First-principles data

Calculations on CaZn2F6 (P-31m) with r2SCAN meta-GGA yield a bulk modulus B of 84 GPa.
Calculations on Tl2InTaS5 (P2_1, monoclinic) with r2SCAN meta-GGA yield a cell volume per atom of 24.4 Å³ per atom.